| Formula | System | Functional | Average anion displacement during polarization switching, measured against the cations [Å] | Effective charge of an anion over its travel [e] |
|---|---|---|---|---|
| polar orthorhombic (Pca21) Hf0.5Zr0.5O2 with Mg on 3.12% of the cation sites and compensating vacancies on 1.56% of the O sites | (111) film at +1% biaxial strain, one quasi-random Zr16Hf15MgO63 cell, uniform polarization reversal with oxygen crossing the cation planes, through Pbcm | r²SCAN+rVV10 | 0.725 | -2.01 |